DFT results

the reaction Si2H6* → 2 SiH3* on Rh(211) precovered with 1.7 hfac per nm², 1.78 nm² cell, hfac: hexafluoroacetylacetonate
functional: harmonic transition-state theory on r2SCAN+rVV10//rev-vdW-DF2
remark: the same calculation in rev-vdW-DF2 missed its lab check on clean surfaces' barriers; the layer has a lower arrangement that the search missed; the layer rearranges into a higher form than its reference, and a lower one may exist; the search may have missed a lower arrangement of the layer; the path may rise further; only an estimate, as no saddle converged; the slab's lower magnetic state isn't used
log10 of the probability of reaction per impinging gas molecule at 300 °C, provided the layer does not block it: -0.8

structural model 3 of SiO2 on (001)-oriented Si, Si vacancy with added 2 H (charge 0; 3.4 Å into the Si from the interface; nearest its centre are H at 1.0 Å, H at 1.1 Å and Si at 2.4 Å) in a stack
functional: PBEsol on HSE06 geometries
remark: atoms' shifts narrowly missed their lab check; one small model of the interface
initial-state Si 2p core-level shift (CLS) in binding energy due to the defect for a single atom at 3.6 Å from its centre (higher in value of 2 inequivalent sites there): 0.36 eV
defect-induced Si 2p BE shift in the initial-state approximation (one atom, 3.7 Å from the defect center): -0.09 eV
initial-state Si 2p BE shift due to the defect for the atom with the lower of 2 distinct values 3.8 Å from its center: -0.16 eV
initial-state Si 2p core-level shift (CLS) in binding energy due to the defect for a single atom at 3.8 Å from its centre (higher in value of 2 inequivalent sites there): -0.01 eV
defect-induced O 1s BE shift in the initial-state approximation (one atom, 3.8 Å from the defect center): -0.01 eV
defect-induced Si 2p BE shift in the initial-state approximation (one atom, 4.0 Å from the defect center): -0.09 eV

surface-bound Al(CH3CH(CH2)CH3)Cl2 on RuAl (110), Al/Ru-terminated
functional: rev-vdW-DF2
remark: this method missed its lab check
adsorption energy E_ads (negative = bound): -2.57 eV
E_form using solid Al and CH4, HCl and H2 gases as references: -2.18 eV

Mn/Pt(111) (single adatom, 3% biaxial tensile strain)
functional: RPBE
remark: not checked against measurements
lowest hopping diffusion barrier: 0.139 eV

the reaction CHCHCH* → C2H2* + CH* on Co(0001)
functional: RPBE//rev-vdW-DF2
remark: the saddle has no imaginary mode on a rigid slab; DFT didn't follow the whole path
energy barrier for the surface reaction from the adsorbed initial state: 0.73 eV

parallel-plate capacitor of wurtzite-type Al0.67Sc0.33N(0001) with both Mo(110) plates grounded, 8 cation planes thick, ordered alloy with zigzag chains of the rarer cation, bcc Mo strained to fit the film, abrupt single-domain model, with 1/3 N added for each outermost cation at its top interface, polarized toward the top interface, planes counted from the interface that the polarization points away from
functional: r2SCAN+rVV10
remark: not checked against measurements
layer-resolved density of states at E_F for cation layer 1: 0.039 per eV per cation
layer-resolved density of states at E_F for cation layer 2: 0.0041 per eV per cation
layer-resolved density of states at E_F for cation layer 3: 0.00053 per eV per cation
layer-resolved density of states at E_F for cation layer 4: 7.5e-05 per eV per cation
layer-resolved density of states at E_F for cation layer 5: 9.5e-05 per eV per cation
layer-resolved density of states at E_F for cation layer 6: 0.00056 per eV per cation

BAs (space group F-43m) doped with Mg to 2.3×10²¹ cm⁻³ (6.25% substitution of B), neutral dopants in a periodic supercell, undoped r2SCAN lattice parameters, without SOC
functional: r²SCAN
remark: not checked against measurements
rms hole–impurity matrix element times supercell volume at momentum transfer 0.93 Å⁻¹, 0.52 eV from the band edge: 140 eV Å³

polar orthorhombic (Pca21) HfO2 with Se on 3.12% of the anion sites, Hf32O62Se2 cell at zero stress, most favorable ferroelectric switching path found without constraints in 32 formula units
functional: LDA
remark: not checked against measurements; the path passes a structure below both polar states
ferroelectric switching energy barrier: 29.3 meV per formula unit